DFT results

Crystal	Space group	Method	Remark	Heat of formation [eV/atom]	expt.
orthorhombic ordered K$_{0.25}$Rb$_{0.75}$ClF	#38	r²SCAN	-	-2.00	-
rhombohedral Mo$_2$Mn$_3$Si	#166	r²SCAN+rVV10	-	-0.19	-
MnCuP4	P2/m	TM	doubtful: it includes the strain energy of another functional's geometry	-0.23	-
vacancy-ordered double perovskite cesium hexachlorotellurate(IV)	#225	PET-OMAD-S (machine-learned potential)	-	-1.37	-
orthorhombic Cd$_5$Cu	#47	HSE06	-	0.01	-
TiTeHBr	R3m	r²SCAN+D3(BJ)-ATM+SOC	-	-0.93	-
orthorhombic WSi$_5$C$_6$	#21	LDA	doubtful: it includes the strain energy of another functional's geometry	0.11	-
hexagonal NaZnAs	#186	PBEsol	-	-0.34	-
orthorhombic SrAlPt$_2$Ga$_4$	#38	PET-OMat-S (machine-learned potential)	-	-0.51	-
monoclinic Sb$_2$BiPTe$_2$Se$_4$	#8	HSE06+D3(BJ)	doubtful: it includes the strain energy of another functional's geometry	-0.15	-
hexagonal BaPdO$_3$	#182	r²SCAN	-	-1.65	-
monoclinic In$_3$GaNSb$_3$	#6	PET-OMat-S (machine-learned potential)	-	0.11	-
Ir2PtCu2Al3	Cmm2	r²SCAN	-	-0.54	-
tetragonal LiZn$_2$GaSe$_4$	#121	PBEsol	-	-0.78	-
AuSn2	Pnnm	PBEsol	-	-0.17	AuSn2 (ε, Pbca): formation enthalpy = -42.43 kJ/mol (273 K)
orthorhombic TaAlRu$_3$	#63	r²SCAN	-	-0.47	-